First-principles data

Compound, System, Functional, Remark, C_Q (e²qQ/h) of ⁶⁷Zn [MHz], η (EFG)
low-density amorphous InGaZnO4 (4.75 g/cm³), "Zn atom (bonded to 4 O at 1.89 to 2.05 Å), quenched structure 1, no defects", DFT-r2SCAN, such values missed their lab check; a learned potential made the glass, 24.0, 0.52